ordered W<sub>0.5</sub>Mo<sub>0.5</sub>S<sub>1.5</sub>Te<sub>0.5</sub> (space group Imm2), under biaxial strain of -0.75% in the (010) plane by MACE-MPA-0+D3(BJ) (machine-learned potential) -> E<sub>strain</sub> 1.775 meV per atom, mean biaxial stress (tension positive) -1.972 GPa
ScCu2InO4 (space group P2/m), +1% biaxial strain in the (001) plane by PBE -> E<sub>strain</sub> 1.371 meV per atom, mean biaxial stress (tension positive) 1.774 GPa
Co<sub>3</sub>PtNi<sub>4</sub>Si<sub>4</sub> (space group Pm), +3.6% shear, axes [010] and [100] by SevenNet-0 (machine-learned potential) -> E<sub>strain</sub> 2.994 meV per atom, stress in shear 2.343 GPa
Cs<sub>2</sub>Na<sub>2</sub>Sb<sub>2</sub>O<sub>5</sub> (space group Cm), under biaxial strain of +1% in the (010) plane by PBE -> E<sub>strain</sub> 0.328 meV per atom, mean biaxial stress (tension positive) 0.321 GPa